First-principles data

Q: What does rigid-ion Morse (force field) give for Mg$_{2}$Zn$_{5}$O$_{7}$ in R3m?
A: The lowest zone-centre optic mode frequency (negative when imaginary) is 39.68 1/cm.

Q: What does Stillinger-Weber (force field) give for Zn$_{3}$SeTe$_{2}$ in C222$_{1}$?
A: The shear modulus (VRH average) is 27.96 GPa, the polycrystalline Young's modulus (Hill) is 73.85 GPa, the highest zone-center phonon frequency of the computed cell is 310.2 1/cm and the ΔE relative to the I-4m2 configuration is -6.070 meV per atom.

Task: estimate the SevenNet-0 (machine-learned potential) result for Ti$_{2}$TaAl$_{3}$ in Pmmm (+2% (100) biaxial strain).
Answer: E(ε) − E(0) 4.307 meV per atom and average in-plane normal stress (+ tensile, − compressive) 2.127 GPa

Task: estimate the PET-MAD-S 1.6 (machine-learned potential) result for CaF2-type nickel disilicide.
Answer: lowest zone-centre optic mode frequency (negative when imaginary) 324.7 1/cm